Simulation summary

HSE06 hybrid DFT predicts that a (110)-oriented surface of O2V(R) (film thickness 12.8 Å) (remark: doubtful: it includes the strain energy of another functional's geometry) has a surface energy σ of -0.11 J/m^2.
r²SCAN+SOC gives Ca4In15La8SnSr4 [R3m, no. 160] an average DOS within approximately ±0.4 eV of the Fermi level of 0.607 states/eV per atom.
Stillinger-Weber (force field) predicts that ordered Zn0.125Cd0.875Se0.125Te0.875 [Pmm2, no. 25] has a Voigt–Reuss–Hill shear modulus of 21.12 GPa, a VRH Young's modulus of 54.90 GPa, a highest phonon frequency at q = 0 for the cell used in the calculation of 276.3 cm-1, a ΔE_mix vs. Pmm2 Zn8SeTe7 and Pmm2 Cd8SeTe7 of 16.06 meV atom⁻¹, a Poisson's ratio (Voigt–Reuss–Hill average) of 0.300 and a polycrystalline P-wave velocity of 3.554 km/s.
GW (G0W0 from r²SCAN) gives a sheet of Sc2S3 [P-3m1] (3 layers) a theoretical energy band gap of 3.35 eV. In experiments on bulk Sc2S3 (Fddd), the band gap is 2.8 eV.